Simulation summary

formula	space group	theory	remark	formation energy [eV per atom]
ordered Cd₀.₈Hg₀.₂Te	R3m	AM05	doubtful: it includes the strain energy of another functional's geometry	-0.36
Sr2ZnBi2	Cmc21	r²SCAN+D3(BJ)-ATM+SOC	-	-0.83
Zr2CoAs4	P-4m2	HSE	-	-0.78
AgGaSn	Fmmm	BLYP	doubtful: it includes the strain energy of another functional's geometry	0.18
GaAlIn2PAs3	Pmm2	r²SCAN	-	-0.45
Ba₂MoNZn	P4/mmm	GGA-PBEsol	-	-0.07
wolframite-type O₄ScTa	-	r²SCAN	-	-3.49
As₂CdCu₂Sr	P3̄m1	GGA-PBEsol	-	-0.41
In₂MgN₄Sn	I4̄2m	PET-OMat-S (machine-learned potential)	-	-0.18
AlGa₃NP₃	R3m	GGA-PBEsol	-	-0.39
TeZr₂	P3̄m1	HSE	-	-0.59
Ba2Pt3Ga	Pmm2	GGA-PBEsol	-	-0.68
AlLiPtTi	F4̄3m	r²SCAN	-	-0.94
In₄IrPtSr₂	Amm2	LDA	doubtful: it includes the strain energy of another functional's geometry	-0.59
Hf2Nb2Al3	P6/mmm	mBEEF	-	-0.26
ordered Ta₀.₁₂₅Nb₀.₈₇₅	P4/mmm	MACE-MPA-0 (machine-learned potential)	-	0.00
ordered BaZn₂Al₀.₅Ga₀.₅In	Amm2	AM05	doubtful: it includes the strain energy of another functional's geometry	-0.23
AsBaF	Cmcm	PET-MAD-S 1.6 (machine-learned potential)	-	-2.62
Ba₂BiNbO₆	C2/m	r²SCAN+D3(BJ)-ATM	-	-2.73
ordered Cd₀.₅Mg₀.₅S	P4/mmm	HSE	-	-1.09
Ge₂Rh	Fm3̄m	WC	-	-0.35
LuGaCO	R-3m	r²SCAN-L	doubtful: it includes the strain energy of another functional's geometry	-1.51
PtCu2Al2	Cm	r²SCAN+rVV10+SOC	-	-0.52
F₂HfN₂O₆	P3̄m1	r²SCAN+rVV10	doubtful: it includes the strain energy of another functional's geometry	-1.09
AuCuIn₄	P4/mmm	OFR2	-	-0.18
GaInO₃	R32	r²SCAN	-	-1.90
LaLuO₃	P6̄m2	HSE	-	-3.40
Ti3Ni2Au3	P-62m	r²SCAN+rVV10	-	-0.46
Au₂Se₄SiZn	I4̄	MACE-MPA-0 (machine-learned potential)	-	-0.26
Nb4Si3GeSe4	I-42m	HSE06+D3(BJ)	doubtful: it includes the strain energy of another functional's geometry	-0.75
ordered BaAs₀.₂₅P₂.₇₅	P1	PET-OMat-S (machine-learned potential)	-	-0.65
CaInP	P3m1	r²SCAN	-	-0.81